DFT results

| formula | symmetry | method | result |
|---|---|---|---|
| monoclinic C12H17IO3 | P2_1 | r2SCAN+rVV10 | electron effective mass along [010] 2.6 m₀; effective electron mass at 3° to the a direction 4.8 m₀; effective mass of electrons at an angle of 3° to the normal of the ab plane 20 m₀ |
| orthorhombic Dy3O4Br | Cmcm | r2SCAN | a-axis electron effective mass 0.33 m₀; effective electron mass in the c direction 0.45 m₀; electron effective mass along [010] 0.56 m₀ |
| tetragonal Ba2LaCu2NbO8 | I4/mcm | r2SCAN | mn* parallel to the (001) plane 0.67 m₀; effective electron mass in the c direction 12 m₀ |
| triclinic CaAgF6 | P-1 | r2SCAN | electron effective mass me* at 10° to [01−1] 5.2 m₀; electron effective mass me* at 8° to [1−1−1] 6.6 m₀; effective electron mass at 21° to the a direction 48 m₀ |
| monoclinic BiRhCl6 | C2 | r2SCAN+rVV10 | electron effective mass me* at 8° to [101] 0.97 m₀; electron effective mass along [010] 2.8 m₀; electron effective mass me* at 5° to [10−1] 6.0 m₀ |
| CsKCl2 | R-3m | r2SCAN+rVV10 | mn* parallel to the (001) plane 0.43 m₀; effective electron mass in the c direction 0.47 m₀ |
| triclinic CaSn2O5 | P-1 | r2SCAN | conduction-band effective mass at 13° to the b direction 0.32 m₀; effective mass of conduction electrons along a direction inclined 14° to the reciprocal lattice vector a* 0.34 m₀; effective mass of electrons at an angle of 8° to the normal of the ab plane 0.37 m₀ |
| monoclinic CsCoHP3O10 | C2 | r2SCAN+U | electron effective mass along [010] 47 m₀ |
| hexagonal NaU3O8 | P-62m | r2SCAN+U | mn* parallel to the (001) plane 3.2 m₀ |
| monoclinic BaInF5 | P2_1/c | r2SCAN | electron effective mass me* at 7° to [10−1] 0.66 m₀; electron effective mass perpendicular to that direction 0.61 m₀ |
| K2Ni(CO3)2·4H2O | P21/c | r2SCAN+U+rVV10 | effective electron mass at 7° to the a direction 19 m₀ |
| rhombohedral TlCa2TaO6 | R3 | r2SCAN | mn* parallel to the (001) plane 0.73 m₀; effective electron mass in the c direction 0.65 m₀ |
| monoclinic Li8CuN3 | C2/m | r2SCAN | electron effective mass along [010] 0.28 m₀; effective mass of electrons in the [101] direction 0.29 m₀; electron effective mass me* at 17° to [10−1] 0.43 m₀ |
| hexagonal PuBr2F | P6_3/mmc | r2SCAN+rVV10 | mn* parallel to the (001) plane 15 m₀ |
| hexagonal Rb2PuCl6 | P6_3mc | r2SCAN+rVV10 | mn* parallel to the (001) plane 26 m₀ |
| monoclinic C10H8N2 | P2_1/c | r2SCAN+rVV10 | effective mass of conduction electrons along a direction inclined 16° to the reciprocal lattice vector a* 2.6 m₀; effective electron mass at 16° to the c direction 5.7 m₀; electron effective mass along [010] 8.5 m₀ |